DFT results

B3LYP-D4/C-PCM with 12 explicit outer waters predicts that aqueous [Ru(NH2OH)2(H2O)4]²⁺ (octahedral, singlet, ligand bound by 2 amine N, protonated at O on N ×2; ligand, in any protonation state: hydroxylamine) has a mean ruthenium–amine nitrogen bond length of 2.072 Å, a mean Ru–O(aqua) distance of 2.170 Å, a number of solute–H···OH₂ hydrogen bonds to the outer waters of 10 and a H-bond count with outer waters (solute as acceptor) of 5.
B3LYP-D4/C-PCM with 12 explicit outer waters gives [Ru(C2H8N2)(OH)(H2O)3]²⁺(aq) (octahedral, doublet, ligand bound by 2 amine N; ligand, in any protonation state: ethylenediamine) a mean ruthenium–amine nitrogen bond length of 2.088 Å, a d_avg(Ru–OH) of 1.971 Å, a mean Ru–O(aqua) distance of 2.111 Å, a number of solute–H···OH₂ hydrogen bonds to the outer waters of 9 and a H-bond count with outer waters (solute as acceptor) of 2.
B3LYP-D4/C-PCM with 12 explicit outer waters gives the triply charged cation [Ru(NH2OH)(H2O)5]³⁺ in water (octahedral, doublet, ligand bound by 1 amine N, protonated at O on N; ligand, in any protonation state: hydroxylamine) a mean ruthenium–amine nitrogen bond length of 2.086 Å, a mean Ru–O(aqua) distance of 2.061 Å, a number of solute–H···OH₂ hydrogen bonds to the outer waters of 12 and a H-bond count with outer waters (solute as acceptor) of 3.